DFT results

FeAs$_{4}$ in C222$_{1}$, no. 20, S$_{As}$, direct coordinates 0.22 0.48 0.7, Wyckoff symbol 8c by r²SCAN with HSE06 band edges => transition level ε(1+/0) measured from the VBM 1.40 eV, transition level ε(1+/0) measured down from the CBM 0.10 eV
CaCu2Sn2 in C2/m, (010) surface, ending in CaCu2Sn2 over CaCu2Sn2 by r2SCAN => out-of-plane displacement of outer tin atoms (positive away from the slab centre) 0.16 angstrom, out-of-plane displacement of outer copper atoms (positive away from the slab centre) -0.07 angstrom, out-of-plane displacement of outer calcium atoms (positive away from the slab centre) -0.28 angstrom